Calculated properties

Q: What does OFR2 give for TiRhPtCu [Pmmm, #47] (at 6 GPa)?
A: The density of states within about 0.2 eV of the Fermi level is 0.199 states/eV per atom and the mean Fermi velocity is 4.167 10⁵ m/s.

Q: What does LDA give for Ni3PdSn3 [Cm, #8]?
A: The density of states within about 0.2 eV of the Fermi level is 0.607 states/eV per atom.

Task: estimate the r²SCAN result for hexagonal Ni3In (FM spin arrangement).
Answer: density of states within about 0.2 eV of the Fermi level 0.834 states/eV per atom, spin polarisation near the Fermi level -60.77 % and largest spin moment on one atom 0.338 μB

Q: What does r²SCAN give for Ta3VCo2 [Fmm2, #42] (+1.5% uniaxial deformation along [001])?
A: The density of states within about 0.2 eV of the Fermi level is 0.891 states/eV per atom, the energy relative to the unstrained cell is 1.783 meV/atom and the uniaxial stress, positive in tension is 2.565 GPa.

Q: What does WC give for Ta2MoO6 [P-31m, #162]?
A: The density of states within about 0.2 eV of the Fermi level is 0.465 states/eV per atom, the spin polarisation near the Fermi level is -24.22 % and the largest spin moment on one atom is 1.680 μB.

Task: estimate the HSE result for Mo2RhAg5 [Amm2, #38].
Answer: density of states within about 0.2 eV of the Fermi level 0.651 states/eV per atom

Q: What does GGA-PBEsol give for InTe2 [P-3m1, #164] (ε_biax = +1% in the (10-10) plane)?
A: The density of states within about 0.2 eV of the Fermi level is 0.553 states/eV per atom, the mean Fermi velocity is 7.902 10⁵ m/s, the energy relative to the unstrained cell is 1.310 meV/atom and the mean in-plane stress, positive in tension is 0.663 GPa.

Task: estimate the LDA result for Sn6Si3C [I-4m2, #119] (remark: doubtful).
Answer: density of states within about 0.2 eV of the Fermi level 0.194 states/eV per atom

Q: What does AM05 give for Sb2B3N5 [I-4m2, #119]?
A: The density of states within about 0.2 eV of the Fermi level is 0.134 states/eV per atom.

Task: estimate the HSE result for CuSbSe [Pmn21].
Answer: density of states within about 0.2 eV of the Fermi level 0.253 states/eV per atom

Task: estimate the MS-PBEl result for ZrTi5C4 [P3m1, #156].
Answer: density of states within about 0.2 eV of the Fermi level 0.300 states/eV per atom

Q: What does AM05 give for Hf2Ru [I4/mmm] (on the lattice of Nb2Ru)?
A: The density of states within about 0.2 eV of the Fermi level is 0.846 states/eV per atom and the mean Fermi velocity is 3.908 10⁵ m/s.

Task: estimate the HSE result for MoW6Al [P4/mmm, #123].
Answer: density of states within about 0.2 eV of the Fermi level 0.385 states/eV per atom

Task: estimate the WC result for Co2GaGe [Fm-3m] (on the lattice of Co2AlGe).
Answer: density of states within about 0.2 eV of the Fermi level 0.408 states/eV per atom, mean Fermi velocity 4.663 10⁵ m/s, spin polarisation near the Fermi level 29.54 % and largest spin moment on one atom 0.597 μB

Task: estimate the LDA result for hexagonal molybdenum monophosphide (applied [11-20]–[0001] shear of +2.4%).
Answer: density of states within about 0.2 eV of the Fermi level 0.379 states/eV per atom, mean Fermi velocity 6.351 10⁵ m/s, energy relative to the unstrained cell 4.739 meV/atom and shear stress 4.533 GPa

Task: estimate the WC result for CsIrF6 [R-3m, #166] (remark: doubtful: the average over energy may be far from the value at the Fermi level itself, and can even change the other way).
Answer: density of states within about 0.2 eV of the Fermi level 0.973 states/eV per atom

Task: estimate the LAK result for Ag2CuIn2 [I4/mmm, #139].
Answer: density of states within about 0.2 eV of the Fermi level 0.333 states/eV per atom

Task: estimate the GGA-PBEsol result for bcc ruthenium metal.
Answer: density of states within about 0.2 eV of the Fermi level 1.898 states/eV per atom, mean Fermi velocity 3.784 10⁵ m/s and energy relative to the fcc structure 547.4 meV/atom

Task: estimate the HSE result for Nb2TaSiGe5 [C2, #5] (ε_biax = +2.4% in the (001) plane).
Answer: density of states within about 0.2 eV of the Fermi level 0.316 states/eV per atom, energy relative to the unstrained cell 19.74 meV/atom and mean in-plane stress, positive in tension 7.966 GPa

Task: estimate the GGA-PBEsol result for InGaPSb [Pmmm].
Answer: density of states within about 0.2 eV of the Fermi level 0.484 states/eV per atom and mean Fermi velocity 8.258 10⁵ m/s

Task: estimate the LDA result for Mg4RuZn3 [P4/mmm, #123].
Answer: density of states within about 0.2 eV of the Fermi level 0.415 states/eV per atom

Q: What does HSE give for Zr5Ni2Pt [P-4m2, #115]?
A: The density of states within about 0.2 eV of the Fermi level is 0.527 states/eV per atom.

Q: What does r²SCAN give for Ni2CuIn2 [P-3m1]?
A: The density of states within about 0.2 eV of the Fermi level is 0.567 states/eV per atom.

Task: estimate the HSE result for ZrCo3Ge2Si2 [Pm, #6] (remark: doubtful: it relaxed to a cell whose proportions differ from the given one's by over 8%).
Answer: density of states within about 0.2 eV of the Fermi level 0.390 states/eV per atom, shear modulus (Hill average) 54.60 GPa, Young's modulus (Hill average) 146.6 GPa, Poisson's ratio (Hill average) 0.342, longitudinal speed of sound in a polycrystal 5.629 km/s and transverse speed of sound in a polycrystal 2.757 km/s

Task: estimate the GGA-PBEsol result for In6Ga2N [Fm-3m, #225] (remark: doubtful).
Answer: density of states within about 0.2 eV of the Fermi level 0.302 states/eV per atom

Q: What does TPSS give for CoPt4Ni3 [I4/mmm, #139] (at 1.5 GPa)?
A: The density of states within about 0.2 eV of the Fermi level is 1.211 states/eV per atom, the spin polarisation near the Fermi level is -60.05 % and the largest spin moment on one atom is 1.935 μB.

Task: estimate the GGA-PBEsol result for NbNiSi [P4/nmm, #129].
Answer: density of states within about 0.2 eV of the Fermi level 0.795 states/eV per atom and energy relative to the Pnma structure 38.46 meV/atom

Task: estimate the r²SCAN result for TiTaRu2Ga4 [P4mm] (on the lattice of TiTaRu2Al4).
Answer: density of states within about 0.2 eV of the Fermi level 0.633 states/eV per atom

Task: estimate the TASK result for EuRu2SiP [I4mm, #107].
Answer: density of states within about 0.2 eV of the Fermi level 0.760 states/eV per atom, spin polarisation near the Fermi level 50.48 % and largest spin moment on one atom 6.457 μB

Task: estimate the BEEF-vdW result for Mg5Pd3 [Cmmm, #65].
Answer: density of states within about 0.2 eV of the Fermi level 0.371 states/eV per atom

Task: estimate the r²SCAN result for Ti2WPt3 [P3m1, #156] (at 3 GPa) (remark: doubtful: the average over energy may be far from the value at the Fermi level itself, and can even change the other way).
Answer: density of states within about 0.2 eV of the Fermi level 0.697 states/eV per atom

Q: What does GGA-PBEsol give for manganese distannide [I4/mcm, #140]?
A: The density of states within about 0.2 eV of the Fermi level is 0.534 states/eV per atom, the spin polarisation near the Fermi level is -32.67 %, the largest spin moment on one atom is 2.229 μB, the magnetocrystalline anisotropy (positive for an easy axis) is -0.158 meV/atom, the magnetocrystalline anisotropy per volume (positive for an easy axis) is -1.346 MJ/m³ and the orbital moment of the most magnetic element is 0.033 μB.
Experimentally, it has an ordered moment of 2.33 μB (for Mn).